DFT results

Crystal	System	Method	⁷³Ge NQCC (eQV_zz/h) [MHz]	Electric field gradient asymmetry parameter	Local spin population from Voronoi analysis [electrons]
corundum (Al2O3)	missing aluminum atom complexed with germanium at the aluminum position, charge -1, spin 1/2, about C1 symmetry, nucleus: Ge with 6 O at 1.84 to 1.95 Å, part of the defect, 5.46 Å from the atom with the most spin	HSE06	-8.23	0.14	0.000